Mg<sub>6</sub>SeTe<sub>5</sub> in Cm; PBEsol; harmonic average of the effective mass of holes over crystal directions 0.427 m0; Voigt–Reuss–Hill shear modulus 12.19 GPa; Young's modulus (Voigt–Reuss–Hill average) 33.04 GPa; ν (Hill average) 0.355; aggregate compressional wave velocity V<sub>P</sub> 3.820 km/s
PtPdF<sub>8</sub> (platinum palladium fluoride) in C2; PBE (remark: doubtful); harmonic average of the effective mass of holes over crystal directions 3.415 m0
Mg<sub>5</sub>ZnO<sub>6</sub> (magnesium zinc oxide) in C2/m, +1.5% shear, axes [001] and [010]; PBE; harmonic average of the effective mass of holes over crystal directions 1.703 m0
Pb<sub>3</sub>HfSn<sub>2</sub>O<sub>9</sub> (lead hafnium tin oxide) in Cmmm; LAK (remark: doubtful); harmonic average of the effective mass of holes over crystal directions 1.791 m0
ScAlN2 in P3m1; PBEsol (remark: doubtful); harmonic average of the effective mass of holes over crystal directions 7.648 m0
cubic O<sub>3</sub>SrTi in Pm-3m; optB88-vdW (remark: doubtful); harmonic average of the effective mass of holes over crystal directions 1.157 m0
CsF (cesium fluoride), 2D slab; r²SCAN (remark: doubtful); harmonic average of the effective mass of holes over crystal directions 1.392 m0
hexagonal K<sub>3</sub>Sb, at a pressure of 4 GPa; r²SCAN (remark: doubtful); harmonic average of the effective mass of holes over crystal directions 1.357 m0
defect chalcopyrite CdGa2Se4 in I-4, +2% biaxial strain in the (110) plane; PBEsol; harmonic average of the effective mass of holes over crystal directions 0.277 m0; elastic strain energy 4.244 meV per atom; average of the two in-plane principal stresses (tension taken as positive) 1.449 GPa
ordered NaBr<sub>0.75</sub>Cl<sub>0.25</sub> in Pm-3m, under biaxial strain of +2% in the (001) plane; SCAN; harmonic average of the effective mass of holes over crystal directions 1.104 m0; elastic strain energy -0.058 meV per atom; average of the two in-plane principal stresses (tension taken as positive) 0.993 GPa
ordered Sn<sub>0.5</sub>Ge<sub>1.5</sub>SiN<sub>4</sub> in Pm, under biaxial strain of +3% in the (001) plane; PBEsol; harmonic average of the effective mass of holes over crystal directions 1.352 m0; elastic strain energy 20.61 meV per atom; average of the two in-plane principal stresses (tension taken as positive) 8.864 GPa
ScNbO<sub>4</sub> (scandium niobium oxide) in Cmmm; PBE; harmonic average of the effective mass of holes over crystal directions 2.143 m0
BaF<sub>6</sub>Te in Fdd2; PBEsol (remark: doubtful); harmonic average of the effective mass of holes over crystal directions 4.734 m0
ordered InGa<sub>0.5</sub>Al<sub>0.5</sub>O<sub>3</sub> in P-6m2; mBJ (remark: doubtful); harmonic average of the effective mass of holes over crystal directions 2.586 m0
Ta<sub>2</sub>O<sub>5</sub> (tantalum oxide) in Cmmm, +1.5% axial strain in the [100] direction; PBE; harmonic average of the effective mass of holes over crystal directions 2.250 m0; elastic strain energy 2.343 meV per atom; σ (uniaxial, tension positive) 3.715 GPa
ordered Li<sub>4</sub>Si<sub>0.5</sub>Ge<sub>0.5</sub>O<sub>4</sub> in Amm2, -1.6% axial strain in the [010] direction; GLLB-SC (remark: doubtful); harmonic average of the effective mass of holes over crystal directions 2.509 m0
ordered MgZr<sub>0.5</sub>Ti<sub>0.5</sub>O<sub>3</sub> in P4mm; PBE (remark: doubtful); harmonic average of the effective mass of holes over crystal directions 1.986 m0
InAlS<sub>3</sub> (indium aluminum sulfide) in Cm, -1% axial strain in the [010] direction; LDA (remark: doubtful); harmonic average of the effective mass of holes over crystal directions 0.754 m0
SnGeSi2O8 in Imm2, +2% biaxial strain in the (010) plane, other dimensions held; PBEsol (remark: doubtful); harmonic average of the effective mass of holes over crystal directions 1.401 m0
PbHg<sub>2</sub>Zn<sub>2</sub>S<sub>5</sub> (lead mercury zinc sulfide) in Imm2, using the CdHg<sub>2</sub>Zn<sub>2</sub>S<sub>5</sub> cell parameters; r²SCAN; harmonic average of the effective mass of holes over crystal directions 7.809 m0
Sc2AlGaO6 in R-3, at 15 GPa; PBE; harmonic average of the effective mass of holes over crystal directions 1.095 m0
intermetallic K<sub>2</sub>AgBi in Cmcm; PBE; harmonic average of the effective mass of holes over crystal directions 1.279 m0
rhombohedral BiAlO3 in R3c, -2.4% uniaxial strain along [0001]; PW91; harmonic average of the effective mass of holes over crystal directions 1.187 m0
ordered GaAs<sub>0.5</sub>P<sub>0.5</sub> in Cm, +2% axial strain in the [001] direction; rSCAN; harmonic average of the effective mass of holes over crystal directions 0.206 m0